Calculations on Ba₂YV₃O₁₁ in P2₁/c, #14 with DFT (r2SCAN) yield a ΔE_f of -3.13 eV atom⁻¹. With DFT (r2SCAN), we obtain for Th6Mn23-type Y₆Fe₂₃ a ΔE_f of -0.02 eV atom⁻¹. Calculations on Ir₂HfSi in Cmcm, #63 with DFT (r2SCAN) yield a ΔE_f of -1.00 eV atom⁻¹. With r2SCAN+rVV10, we obtain for K3Ho2ScTe6 in C2/m a ΔE_f of -1.59 eV atom⁻¹. With DFT (r2SCAN), we obtain for RhIr₅Al₆ in Cmmm, #65 a ΔE_f of -1.06 eV atom⁻¹. In the lab, KMnCl3 (phase not stated) shows a formation enthalpy of -223.4 kcal/mol (298 K, solution calorimetry). Calculations on KMnCl3 in Pnma with r2SCAN+U yield a ΔE_f of -1.91 eV atom⁻¹. Calculations on MgAg₇ in Fm-3m, #225 with DFT (r2SCAN) yield a ΔE_f of -0.05 eV atom⁻¹. Calculations on CsGaAl₂Cl₈ in R-3, #148 with r2SCAN+rVV10 yield a ΔE_f of -1.83 eV atom⁻¹. With DFT (r2SCAN), we obtain for Ba4TiSn3Si12O36 in P312 a ΔE_f of -2.97 eV atom⁻¹. With DFT (r2SCAN), we obtain for SrAg₂F₄ in C2/m, #12 a ΔE_f of -2.35 eV atom⁻¹. With r2SCAN+rVV10, we obtain for Rb₂LaYSe₄ in P2/m, #10 a ΔE_f of -2.06 eV atom⁻¹. Calculations on MnCo₆As₄ in P-6m2, #187 with DFT (r2SCAN) yield a ΔE_f of -0.13 eV atom⁻¹. With DFT (r2SCAN), we obtain for Ti4Ir3Zn in Fmmm a ΔE_f of -0.76 eV atom⁻¹. Calculations on BaMg₁₁Pd in C2/m, #12 with DFT (r2SCAN) yield a ΔE_f of -0.14 eV atom⁻¹. Calculations on TiP₄O₁₂ in C2/c, #15 with DFT (r2SCAN) yield a ΔE_f of -2.41 eV atom⁻¹. Calculations on Tl₃Pb₂CrSe₆ in C2/m, #12 with r2SCAN+rVV10 yield a ΔE_f of -0.54 eV atom⁻¹. Calculations on Sr₂YbNbO₆ in P2₁/c, #14 with DFT (r2SCAN) yield a ΔE_f of -3.29 eV atom⁻¹. With r2SCAN+rVV10, we obtain for AgOsCl₂F₆ in Cmmm, #65 a ΔE_f of -1.48 eV atom⁻¹. With DFT (r2SCAN), we obtain for Li₄Dy₃TmS₈ in R-3m, #166 a ΔE_f of -2.13 eV atom⁻¹. Calculations on Cu₃Fe₂(SeO₃)₆ in P2₁/c, #14 with r2SCAN+U yield a ΔE_f of -1.03 eV atom⁻¹. Calculations on Cu₃Pd₃Te₈ in R-3m, #166 with r2SCAN+rVV10 yield a ΔE_f of -0.19 eV atom⁻¹. With r2SCAN+rVV10, we obtain for K₂NpI₆ in R-3, #148 a ΔE_f of -1.40 eV atom⁻¹. With DFT (r2SCAN), we obtain for K₂UTcO₆ in Fm-3m, #225 a ΔE_f of -2.52 eV atom⁻¹. With DFT (r2SCAN), we obtain for Sc₃AsTe in P2₁/m, #11 a ΔE_f of -1.17 eV atom⁻¹. With DFT (r2SCAN), we obtain for HfVRh₄Zn₂ in P4/mmm, #123 a ΔE_f of -0.69 eV atom⁻¹. Calculations on Ca₄AlTi₃Si₄O₁₉F in P-1, #2 with DFT (r2SCAN) yield a ΔE_f of -3.35 eV atom⁻¹. Calculations on Ti₆Si₂S in P-62m, #189 with DFT (r2SCAN) yield a ΔE_f of -0.88 eV atom⁻¹. With DFT (r2SCAN), we obtain for ScMgAu4Zn2 in R-3m a ΔE_f of -0.52 eV atom⁻¹. Calculations on Nb3Fe8Pt in P3m1 with DFT (r2SCAN) yield a ΔE_f of -0.08 eV atom⁻¹. Calculations on Sb₂O₂(CO₃) in Cm, #8 with r2SCAN+rVV10 yield a ΔE_f of -1.38 eV atom⁻¹. With DFT (r2SCAN), we obtain for CaNi2Cu10 in Fmmm a ΔE_f of -0.03 eV atom⁻¹. Calculations on Mn₂Pd₄SnSb in R-3m, #166 with DFT (r2SCAN) yield a ΔE_f of -0.48 eV atom⁻¹.